Calculated properties

compound & method & remark & common logarithm of the desorption rate coefficient k$_{des}$ in s⁻¹ at 200 °C & common logarithm of the desorption rate coefficient k$_{des}$ in s⁻¹ at 300 °C & common logarithm of the desorption rate coefficient k$_{des}$ in s⁻¹ at 400 °C \\
\hline
N$_2$ adspecies on the Al termination of NiAl(100) & detailed balance with unit sticking on r2SCAN+rVV10//rev-vdW-DF2 & the same calculation in rev-vdW-DF2 missed its lab check on binding energies & 5.3 & 7.3 & 8.6 \\